SrPd2Ge2 (I4/mmm) by optB88-vdW => electronic density of states near the Fermi level (within about 0.2 eV) 0.554 states/eV per atom
Co2AgSn4 (R-3m), (0001)-oriented surface, t_film = 9.0 Å by LDA (remark: doubtful) => electronic density of states near the Fermi level (within about 0.2 eV) 0.673 states/eV per atom
Fe2Co2Al (R-3m) by LDA => electronic density of states near the Fermi level (within about 0.2 eV) 0.626 states/eV per atom, spin polarization near the Fermi level -22.11 %, largest atomic spin magnetic moment 2.256 μB
NaFeH3 (P63/mmc), (11-20) surface, 10.0 Å film by PBEsol => electronic density of states near the Fermi level (within about 0.2 eV) 0.468 states/eV per atom, spin polarization near the Fermi level -66.17 %, largest atomic spin magnetic moment 1.599 μB